DFT results

At the LDA level, NbPd2 [Immm, #71] shows a density of states within about 0.2 eV of the Fermi level of 0.591 states/eV per atom and a mean Fermi velocity of 5.753 10⁵ m/s. According to PBEsol+DMFT, CrIn4 [Im-3m] has a largest lasting moment of a d shell in the paramagnet of 0.556 μB, a largest instantaneous moment of a d shell of 2.261 μB and a mass enhancement of the quasiparticles of 1.639. According to LDA, AlMo [Fd-3m, #227] has a lowest optical phonon at the zone centre (negative if imaginary) of 193.7 cm⁻¹. At the HSE06 level, AgPtTi [I4mm, #107] shows a calculated band gap of 0.00 eV.